{"formula": "the reaction Al(CH3)I* → Al(CH3)* + I* on Mo(321)", "xc": "harmonic transition-state theory on RPBE//rev-vdW-DF2", "remark": "no saddle, as the path falls straight to the products; a reactant or product has no intact minimum", "common logarithm of the rate constant of the back reaction in s⁻¹ per site, at 300 °C and unit coverages": 13.1}